AgCuIn [#74] was studied in DFT-PBEsol, where its density equals 9.393 g/cm³, its mean distance to the nearest neighbour equals 2.719 Å, its lattice constant a equals 5.103 Å, its lattice constant b equals 5.395 Å and its mean distance from the In site to its 16 nearest neighbours equals 3.103 Å.

Within DFT-PBE, Sc2BSi2 [#139] is found to have a density of 2.843 g/cm³, a mean distance to the nearest neighbour of 2.211 Å, a lattice constant a of 3.815 Å, a lattice constant c of 12.59 Å and a mean distance from the Si site to its first shell of neighbours of 1.911 Å.

Within DFT (LDA), Sn2Pb3Si3 [#156] is found to have a density of 6.583 g/cm³, a mean distance to the nearest neighbour of 2.622 Å, a lattice constant a of 4.358 Å, a lattice constant c of 14.47 Å and a mean distance from the Pb site to its 4 nearest neighbours of 2.711 Å.

Within DFT-r2SCAN, InBBi2 [#160] is found to have a density of 8.243 g/cm³, a mean distance to the nearest neighbour of 2.551 Å, a lattice constant a of 3.647 Å, a lattice constant c of 28.51 Å and a mean distance from the Bi site to its first shell of neighbours of 2.330 Å.

In experiments on HfS2 (P-3m1), the density is 6.03 g/cm³. HfS2 (hafnium disulfide) [#186] was studied in PBE+D3(BJ), where its density equals 6.154 g/cm³, its mean distance to the nearest neighbour equals 2.536 Å, its lattice constant a equals 3.601 Å and its mean distance from the Hf site to its 6 nearest neighbours equals 2.536 Å.

YTiO3 [#194] was studied in DFT-PBE, where its density equals 4.766 g/cm³, its mean distance to the nearest neighbour equals 2.057 Å, its lattice constant a equals 3.506 Å, its lattice constant c equals 12.10 Å and its shortest distance from Ti to another atom equals 1.996 Å.

Within DFT-r2SCAN, ZrOTe [#216] is found to have a density of 6.052 g/cm³, a mean distance to the nearest neighbour of 2.756 Å, a lattice constant a of 6.364 Å and a mean distance from the Te site to its 4 nearest neighbours of 2.756 Å.

Nb4AlN5 [#12] was studied in DFT-PBE, where its density equals 7.486 g/cm³, its mean distance to the nearest neighbour equals 2.095 Å, its lattice constant a equals 10.45 Å, its lattice constant b equals 3.047 Å, its lattice constant c equals 7.472 Å and its β of the conventional cell equals 119.0 °.

V2HfSi [#225] (+2% uniaxial strain along [001]) was studied in DFT-PBEsol (remark: doubtful), where its density equals 8.887 g/cm³, its mean distance to the nearest neighbour equals 2.656 Å, its shortest distance from V to its first shell of neighbours equals 2.656 Å, its longest distance from V to its first shell of neighbours equals 2.656 Å and its mean transverse strain equals -0.889 %.

Within DFT-PBE, Li2BiNbO6 [#148] is found to have a density of 5.905 g/cm³, a mean distance to the nearest neighbour of 1.988 Å, a lattice constant a of 5.266 Å, a lattice constant c of 14.46 Å and a mean distance from the Bi site to its 6 nearest neighbours of 2.136 Å.

Within DFT-PBE, NaLuTi2O6 [#38] is found to have a density of 5.465 g/cm³, a mean distance to the nearest neighbour of 1.959 Å, a lattice constant a of 7.703 Å, a lattice constant b of 5.435 Å, a lattice constant c of 5.657 Å and a mean distance from the Na site to its 20 nearest neighbours of 3.066 Å.

TiSSe [#44] was studied in PBE+D3(BJ), where its density equals 4.460 g/cm³, its mean distance to the nearest neighbour equals 2.463 Å, its lattice constant a equals 3.382 Å, its lattice constant b equals 23.99 Å, its lattice constant c equals 5.834 Å and its mean distance from the Ti site to its 6 nearest neighbours equals 2.494 Å.